MgCu2In in Fm-3m, (1 1 0) slab, 8.9 Å thick film; r2SCAN+SOC (remark: doubtful); work function 4.11 eV
Y5Ir2O12 in C2/m; DFT (PBEsol); formation energy -2.70 eV per atom
Ti3Mo3Al2 in R32; HISS; density of states within about 0.2 eV of the Fermi level 0.578 states/eV per atom
Zn2SnGeO6 in R3; DFT-LDA; hole mass (harmonic mean over directions) 2.559 m_e; energy of mixing from ZnSnO3 and ZnGeO3 in the R3c structure 2.996 meV/atom
La3Ga4 in Immm; PET-MAD-S 1.6 (machine-learned potential); volume 26.3 Å³ per atom
Ru2CuAl3 in P4/mmm, neutral Al-on-Cu antisite, 24-atom cell; r2SCAN meta-GGA; density of states within about 0.4 eV of the Fermi level 0.314 states/eV per atom
Cs2GeBr4ClI in I4mm; r2SCAN meta-GGA; hole mass (harmonic mean over directions) 0.968 m_e; shear modulus (Hill average) 6.17 GPa; Young's modulus (Hill average) 15.59 GPa; elastic constant C11 19.60 GPa; elastic constant C12 4.95 GPa; elastic constant C13 8.61 GPa
Al6C3N2 in R-3m, H_N defect, substituted fraction x = 1/8; HSE06 hybrid DFT; calculated widest gap near the Fermi level 1.184 eV; calculated gap between filled and empty levels 1.184 eV
Ga4BAs4Sb in R3m, neutral As vacancy (site 1 of 4), 40-atom cell; r2SCAN meta-GGA; mean outward shift of the defect site's first shell of neighbours 0.665 Å; largest shift of a host atom 1.157 Å
Au9CuAg2 in Cmmm; DFT (PBEsol); volume 16.5 Å³ per atom
Y2HfP3 in P-3m1, Er_Y defect, substituted fraction x = 1/8; DFT (PBEsol); substitution energy 0.19 eV
Mg2CdSe2Te in Cm, Hg_Cd defect, substituted fraction x = 1/6; PET-MAD-S 1.6 (machine-learned potential); substitution energy 0.94 eV
Pt3SeS3Te2 in P3m1, neutral Li interstitial, 36-atom cell, from the pure elements; r2SCAN+D3(BJ); formation energy -1.01 eV
HgGeSb2 in I-42d, (110) surface, 4.5 Å film; DFT-LDA (remark: doubtful: it includes the strain energy of another functional's geometry); surface energy 0.51 J/m²
CaTl2Br4 in C2/m; HSE06 hybrid DFT; shortest distance between two atoms 2.872 Å
LaPtCu4 in P-6m2, Ni substituting for Pt, 1 in 6; DFT (PBEsol); density of states within about 0.4 eV of the Fermi level 0.477 states/eV per atom